Simulation summary

We ran DFT (PBEsol) on the band of the antisymmetric Si-C stretch of CH3 bonded to Si (mixed with the rock of CH3 bonded to Si; the higher in wavenumber of 2 such; one mode per cell) at the reacting site after the step SiMe3Cl → SiMe3* + Cl* on clean p(2×2)-reconstructed Si(100) surface with asymmetric dimers (simulation cell of 1.2 nm²) (remark: not checked against measurements; the product may have lower forms; rough, from few k-points) and found that its sum of the two in-plane components of the infrared intensity per cell is 0.1 km/mol.

We ran DFT (PBEsol) on the band of the bend of NH bonded to C and Si (mixed with the antisymmetric deformation of CH3 bonded to C; the higher in wavenumber of 2 such; one mode per cell) at the reacting site before the step O-H* + O-SiH2(NHtBu)* → (O)2SiH2* + tBuNH2 (earlier: SiH2(NHtBu)2 binds at O-H and loses NHtBu as tBuNH2) on amorphous InGaZnO4 with 6.9 OH per nm² (1.2 nm² cell) (remark: not checked against measurements; one small patch, and a learned potential made the glass; rough, from few k-points) and found that its sum of the two in-plane components of the infrared intensity per cell is 6.8 km/mol.